First-principles data

HfZr2Co4Si4 (space group Imm2) by MACE-MPA-0 (machine-learned potential) => energy of formation -0.83 eV/atom
MgAs2 (space group I4_122, No. 98), beryllium at the magnesium position (Be_Mg), 1 in 16 by DFT-PBEsol => substitution energy 1.09 eV
Na2PtSe2 (1 0 0) (space group Cmc2_1, No. 36), 3.7 Å film by r²SCAN-L (remark: doubtful: it includes the strain energy of another functional's geometry) => surface energy 0.60 J/m2
NbPtGe (space group P-6m2, No. 187) by DFT (LDA) => density of states within about 0.2 eV of the Fermi level 0.720 states/eV per atom, mean Fermi velocity 3.559 10⁵ m/s
β-BeO, platinum at the beryllium position (Pt_Be), 1 in 32 by rSCAN => net spin moment of the cell 2 μB, largest spin moment on one atom 1.285 μB
MgIn2As2 (10-10) (space group P6_3/mmc, No. 194), 10.5 Å film by DFT (r2SCAN) (remark: doubtful) => density of states within about 0.2 eV of the Fermi level 0.584 states/eV per atom
antifluorite Li2O, rhenium at the lithium position (Re_Li), 1 in 32 by SCAN+rVV10 (remark: doubtful: it includes the strain energy of another functional's geometry) => substitution energy 9.27 eV
KLi2SbSe4 (1 0 0) (space group I-42m, No. 121), 3.5 Å film by hybrid DFT (HSE06) => calculated smallest direct gap 2.856 eV